Calculated properties

Task: estimate the GGA-PBE result for Al1 Ga1 O3 in #148 (-0.8% (0001) biaxial strain).
Answer: ε$_{zz}$ (z normal to the (0001) plane) 0.471 %

Task: estimate the GGA-PBEsol result for In6 O12 W1 in #148 (+0.75% (0001) biaxial strain).
Answer: ε$_{zz}$ (z normal to the (0001) plane) -0.657 %

Task: estimate the LDA result for Al1 Co2 Pb2 in #164 (-1% (0001) biaxial strain).
Answer: ε$_{zz}$ (z normal to the (0001) plane) 1.443 %

Q: What does LDA give for HgZnS2 in P3m1 (+0.8% biaxial strain in the (0001) plane)?
A: The ε$_{zz}$ (z normal to the (0001) plane) is -0.648 %.

Q: What does GGA-PBEsol give for Al1 Bi2 O6 Ti1 in #148 (-1.2% (0001) biaxial strain)?
A: The ε$_{zz}$ (z normal to the (0001) plane) is 1.100 %.

Task: estimate the PBE+D3(BJ) result for ordered GaSe$_{0.5}$S$_{0.5}$ in #187 (-1.5% (0001) biaxial strain).
Answer: ε$_{zz}$ (z normal to the (0001) plane) 0.872 %

Task: estimate the GGA-PBEsol result for CuPt-ordered InSb$_{0.5}$As$_{0.5}$ (+2.4% (0001) biaxial strain).
Answer: ε$_{zz}$ (z normal to the (0001) plane) -1.479 %

Q: What does rev-vdW-DF2 give for Pb4 Se4 Sn1 Te1 in #160 (-2.25% (0001) biaxial strain)?
A: The ε$_{zz}$ (z normal to the (0001) plane) is 2.389 %.

Task: estimate the GGA-PBEsol result for Pd1 Te2 in #164 (-2% (0001) biaxial strain).
Answer: ε$_{zz}$ (z normal to the (0001) plane) 2.434 %

Q: What does r²SCAN give for Br3 Cs2 I3 Zr1 in #160 (+3% (0001) biaxial strain)?
A: The ε$_{zz}$ (z normal to the (0001) plane) is -1.655 %.

Task: estimate the GGA-PBEsol result for Ir1 Pd1 in #166 (+2.4% (0001) biaxial strain).
Answer: ε$_{zz}$ (z normal to the (0001) plane) -1.602 %

Task: estimate the PBE+D3(BJ) result for S1 Se5 V2 Zr1 in #156 (-3.6% (0001) biaxial strain).
Answer: ε$_{zz}$ (z normal to the (0001) plane) 2.871 %

Q: What does r²SCAN give for Na1 O3 P1 in #167 (+1.5% (0001) biaxial strain)?
A: The ε$_{zz}$ (z normal to the (0001) plane) is -1.164 %.

Task: estimate the PBE+D3(BJ) result for As1 Cl1 V1 in #156 (+1% (0001) biaxial strain).
Answer: ε$_{zz}$ (z normal to the (0001) plane) -0.689 %

Task: estimate the rev-vdW-DF2 result for Bi2 I2 Mn1 P2 in #166 (-0.5% (0001) biaxial strain).
Answer: ε$_{zz}$ (z normal to the (0001) plane) 0.296 %

Task: estimate the PBE+D3(BJ) result for Hf1 S1 Se1 in #156 (+1% (0001) biaxial strain).
Answer: ε$_{zz}$ (z normal to the (0001) plane) -0.404 %